DFT (PBE) gives Zn8La4C4As3P (I4mm) a ΔH_mix relative to Zn₂LaCP (P4mm) and Zn₂LaCAs (P4mm) of 0.885 meV per atom.